rev-vdW-DF2 predicts that a two-quintuple-layer α-In2Se3 slab (tetrahedral sides away from the van der Waals gap) during interlayer slip from AbBcA-BaCcB to AbBcA-CbAaC (-2% in-plane biaxial strain, sites labeled bottom to top, uppercase for anions and lowercase for cations) (remark: not checked against measurements; a layer's own planes slip at some shifts, so it may keep its form only by symmetry; sensitive to the choice of valence shells; a change to the β form may be easier than sliding) has a sliding barrier of 20.85 meV per unit cell and a sliding barrier per area of 1.523 meV/Å². rev-vdW-DF2 predicts that a parallel BN bilayer along the Ab Bc → Ab Ca sliding path (layers pressed together at 2 GPa, registry given from bottom to top, anions as capital letters) (remark: not checked against measurements; sensitive to the choice of valence shells) has a sliding barrier of 6.67 meV per unit cell, a sliding barrier per area of 1.224 meV/Å² and a peak interlayer shear stress of 420 MPa.